Simulation summary

[B3LYP-D4/C-PCM] the intermediate in the aqueous cleavage of the Sn-N bond of Sn(OH)3-NHSn(OH)3 (a cluster model of the oxidised surface of a nitride of Sn) by H2O2 (keeping its O-O bond), 3 further explicit waters, etchant at 1 mol/L, a path on which the metal first binds the new group; at this point: with the bond whole and a new group other than water on the metal: Sn-N bond distance (bond to the leaving group) = 2.252 Å